Computed values

Li2Fe3TaO8 (C2/m, No. 12) by r2SCAN -> net magnetization 0.36 μ_B/atom
Fe (I4/mmm), +3.38% shear strain between [110] and [001] by WC -> net magnetization 0.00 μ_B/atom; vs experimental value: Fe (bct, I4/mmm): saturation moment per atom = 2.2 μB (40 K, 0.8 nm film on MgO(001), Au capped, polarised neutron reflection)